DFT results

Compound  Symmetry  System  Method  Remark  Volume [Å³/atom]
Ta3MoSe8  Imm2  +1% [100] uniaxial strain  r²SCAN+D3(BJ)  -  21.9
MoNi3Si5  P3m1  -  PBEsol  -  13.3
Ag7In  Fmmm  -  OFR2  -  17.3
Fe7Ni  Pmmm  (001) plane strained biaxially by -1.5%  r²SCAN  -  11.4
LaAuSe2  Pnnm  -  HSE06  -  28.8
In7Te  Fm-3m  -0.8% uniaxial strain along [111]  PET-OMat-S (machine-learned potential)  -  28.9
VRu2Zn  Fm-3m  -  HSEsol  -  12.8
TiPt2Al  P4/mmm  (001) plane strained biaxially by -1%  EAM (force field)  doubtful: it relaxed to a cell whose proportions differ from the given one's by over 8%  15.5